When CaAg5 (F-43m) is calculated with DFT-r2SCAN, the electronic DOS in a window of about ±0.2 eV centered on the Fermi energy is 0.404 states/eV per atom.